Task: estimate the RPBE result for Al replacing Mo at the (114)[1-10] STGB in C11b MoSi2 (one segregated atom for every 0.81 nm² of boundary) (remark: not checked against measurements).
Answer: solute segregation energy to the energetically preferred site from a substitutional site in bulk MoSi2 (negative if bound) -1.60 eV